At the DFT-r2SCAN level, Tl2Te3 (space group C2/c) shows a shear modulus of 9 GPa and a modulus of elasticity of 23 GPa.